First-principles data

According to rev-vdW-DF2, CH2CH2CCCHCHC_ads on iridium (211) has a shortest bond from adsorbate C to surface Ir of 1.99 Å and a longest C-C bond length within the adsorbate of 1.53 Å.